Calculated properties

| Compound | Space group | Case | Method | Remark | Result |
|---|---|---|---|---|---|
| Pr2Ti2O5S2 | I4/mmm | - | DFT (PBEsol) | - | magnetic moment per atom 0.35 μ_B/atom |
| BiInF6 | R-3 | - | PET-MAD-S 1.6 (machine-learned potential) | doubtful: it relaxed to a cell whose proportions differ from the given one's by over 8%; without LO-TO splitting | highest optical phonon frequency at Γ 539 cm-1 |
| zinc-blende BeSe | F-43m | biaxially strained by +3% in the (001) plane | r2SCAN meta-GGA | - | energy difference ΔE with respect to the unstrained lattice 13.00 meV atom⁻¹; average of the two in-plane principal stresses (tension taken as positive) 3.915 GPa |
| V3CrW2 | Amm2 | - | HSE06 hybrid DFT | - | volume per atom 13.6 Å³/atom |
| BeGa2SiN4 | I-42m | - | DFT (PBEsol) | - | volume per atom 9.8 Å³/atom |
| W3TiSe4Te4 | Pmm2 | - | r2SCAN+rVV10 | - | volume per atom 23.7 Å³/atom |
| Ti3SSe3Te2 | P3m1 | - | r2SCAN meta-GGA | - | mean density of states in a window of roughly ±0.2 eV centred on E_F 0.329 states/eV per atom |
| PbGeSeTe | R3m | - | DFT (PBEsol) | - | formation energy from the elements -0.29 eV atom⁻¹ |